DFT results

[HSE06+D3] Hg₂PbSeS₂ [No. 160]: computed minimum direct energy gap = 1.32 eV, calculated density = 7.87 g/cm3, energy above the lowest-energy combination of other phases = 31 meV per atom
[r2SCAN+rVV10] Bi₂Rh₂Rb [No. 139]: hyperbolic bandwidth = 0.00 eV, CIELAB chroma = 6, CIELAB lightness = 73, a* value = -2, b* = 6, lowest principal plasma energy = 2.35 eV
[r2SCAN+rVV10] Ti₂CsSb₂H [No. 123]: E_f = -0.58 eV/atom
[r2SCAN] BiCsO₂ [No. 99]: V/N = 23.5 A^3/atom
[HSE06] sodium orthotantalate [No. 12]: E_f = -2.36 eV/atom
[r2SCAN+rVV10] ZnNa₂S₂ [No. 72]: Fröhlich polaron coupling constant αe of conduction-band electrons = 1.55, Eb of the large electron polaron = 53.0 meV, Fröhlich coupling constant for holes = 3.60, large hole polaron binding energy = 126.2 meV, ⟨ħω_LO⟩ = 33 meV, static relative permittivity εs entering the polaron model = 10.0
[r2SCAN] TiNaCsO₃ [No. 107]: magnetization M = 0.00 Bohr magnetons per atom
[r2SCAN] K2SiOTe2 [Cmc21]: V/N = 32.2 A^3/atom
[r2SCAN] silver metaphosphate [No. 19]: calculated density = 4.45 g/cm3, energy above the lowest-energy combination of other phases = 21 meV per atom, cohesion energy = 4.64 eV/atom
[r2SCAN] Ru₃TcGe₄ [No. 4]: E_f = -0.24 eV/atom
[a calculation of effective masses (r2SCAN on HSE06's structure, without spin-orbit coupling)] LaPbNaSe₃ [No. 63]: mean m* of the heavier charge carrier (r²SCAN) = 0.24 mₑ
[r2SCAN (on a learned potential's structures, which DFT didn't relax again where its forces were small, with any size correction from that potential's own relaxations)] ZrCuTlS₃ [No. 63], ion: Cu, by: vacancy, directions: 1: activation energy for copper vacancy hopping = 1.14 eV